Calculated properties

With r²SCAN, we obtain for an O atom (bonded to 4 In; 3.25 Å from the defect) at an O vacancy (charge 0; the missing O was bonded to 2 In and 2 Zn; nearest metals In at 1.6 Å, In at 1.9 Å, Zn at 2.4 Å, Zn at 3.1 Å and Ga at 3.6 Å) in InGaZnO$_4$ in a low-density amorphous state at 5.53 g/cm³ (remark: not checked against measurements; a learned potential made the glass; with the core hole its sign may differ) an O 1s binding energy shift without final-state effects, relative to the O average in the defect-free film of -0.52 eV and an initial-state contribution to the O 1s binding energy shift, referenced to the same atom with no defect present of -0.09 eV.